{"formula": "Nb2CSb", "sg": "R-3m", "case": "(11-20) surface, 8.2 Å film", "xc": "HSE", "computed band-gap energy [eV]": 0.00}
{"formula": "(1 0 1) Al₃CoRu₂ surface", "sg": "#123", "case": "8.4 Å thick layer", "xc": "HISS", "computed band-gap energy [eV]": 0.00}
{"formula": "double perovskite IrCeSr₂O₆", "xc": "r²SCAN", "mean density of states in a window of roughly ±0.4 eV centred on EF [states/eV per atom]": 0.270, "spin polarisation near the Fermi level [%]": -71.44, "largest on-site spin moment [μ_B]": 0.482}
{"formula": "Nb6Mo5Al", "sg": "Immm", "xc": "r²SCAN", "volume per atom [Å^3/atom]": 16.7}
{"formula": "In2Al2P3As", "sg": "P3m1", "case": "(11-20) surface, 8.1 Å film", "xc": "r²SCAN", "conduction band minimum below the vacuum level [eV]": 3.60}
{"formula": "(1 1 0) ScYN₂ surface", "sg": "#141", "case": "9.9 Å thick layer", "xc": "GGA-PBEsol", "ionization potential (IP) [eV]": 3.14}
{"formula": "Cd3HgTe4", "sg": "P3m1", "case": "(11-20) surface, 6.9 Å film", "xc": "HSE", "ionization potential (IP) [eV]": 5.85}
{"formula": "Re₂NiO₈", "sg": "#164", "case": "neutral antisite Ni on the Re sublattice, calculated in a cell of 33 atoms", "xc": "rVV10", "net spin magnetic moment per cell [μ_B]": 7, "largest on-site spin moment [μ_B]": 1.505}
{"formula": "(1 1 0) Au₂Sc₃Mg surface", "sg": "#123", "case": "9.7 Å thick layer", "xc": "HSE", "WF [eV]": 3.86}
{"formula": "ZrV2B2", "sg": "I4/mmm", "xc": "PBEsol+SOC", "mean density of states in a window of roughly ±0.2 eV centred on EF [states/eV per atom]": 0.506}
{"formula": "HgMg₂Se₃", "sg": "#9", "xc": "r²SCAN", "computed Eg^dir [eV]": 1.730}
{"formula": "Si₂Te", "case": "neutral missing Si atom (next to 2 Si and 2 Te) in a sheet, Si-rich limit, 24-atom supercell", "xc": "GGA-PBEsol", "E_f [eV]": 0.80}
{"formula": "CuNaRb₂F₆", "sg": "#225", "case": "Au substitutional on Cu, 1/4 substitution", "xc": "HSE", "computed widest gap in the density of states around EF [eV]": 3.498, "computed ε(lowest unoccupied) − ε(highest occupied) [eV]": 2.035, "net spin magnetic moment per cell [μ_B]": 4, "largest on-site spin moment [μ_B]": 1.208}
{"formula": "GaNa₃I₄", "sg": "#139", "case": "Zn substitutional on Ga, 1/4 substitution", "xc": "GGA-PBEsol", "remark": "doubtful", "net spin magnetic moment per cell [μ_B]": 0.111, "largest on-site spin moment [μ_B]": 0.049}
{"formula": "PdBiSe", "sg": "P3m1", "xc": "r²SCAN", "mean density of states in a window of roughly ±0.4 eV centred on EF [states/eV per atom]": 0.424}
{"formula": "InAl3PAs3", "sg": "Pm", "case": "neutral P interstitial, 32-atom cell", "xc": "r2SCAN+rVV10", "computed widest gap in the density of states around EF [eV]": 0.310, "computed ε(lowest unoccupied) − ε(highest occupied) [eV]": 0.000}
{"formula": "Al₂ScLa", "sg": "#123", "case": "Zn substitutional on Al, with 25% zinc", "xc": "AM05", "mean density of states in a window of roughly ±0.4 eV centred on EF [states/eV per atom]": 0.636}
{"formula": "MoW₅Ta₂N₈", "sg": "#1", "case": "neutral missing W atom (site 2 of 5), calculated in a cell of 32 atoms", "xc": "GGA-PBEsol", "mean density of states in a window of roughly ±0.4 eV centred on EF [states/eV per atom]": 0.362}
{"formula": "SnS2", "sg": "I41/amd", "experiment": "SnS2 (P-3m1): band gap 2.22 eV (single crystal, n-type, grown by chlorine vapor transport)", "xc": "SOGGA11", "computed widest gap in the density of states around EF [eV]": 1.748, "computed ε(lowest unoccupied) − ε(highest occupied) [eV]": 1.748}
{"formula": "Ag₆LaSr₂", "case": "film, in (101̄0) orientation,, ~14 Å slab cut parallel to the {11-20} planes of the hexagonal parent structure", "xc": "vdW-DF3-opt1", "WF [eV]": 3.45}
{"formula": "Ga₂In₂S₃Se", "sg": "#8", "case": "isolated sheet, 1L", "xc": "HSE06@PBE", "remark": "doubtful", "ionization potential (IP) [eV]": 6.74}
{"formula": "CoIr", "sg": "#160", "xc": "rev-vdW-DF2", "remark": "not the ground state", "mean density of states in a window of roughly ±0.4 eV centred on EF [states/eV per atom]": 1.295, "spin polarisation near the Fermi level [%]": -16.34, "largest on-site spin moment [μ_B]": 1.596}
{"formula": "ZnSn₃O₄", "sg": "#38", "case": "isolated sheet, 3 ML", "xc": "DFT-LDA", "remark": "doubtful", "conduction band minimum below the vacuum level [eV]": 3.24}
{"formula": "SnGe10Si", "sg": "Cm", "case": "neutral Ge vacancy (site 5 of 10), 36-atom cell, from the pure elements", "xc": "optB86b-vdW", "remark": "doubtful: it includes the strain energy of another functional's geometry", "E_f [eV]": 0.63}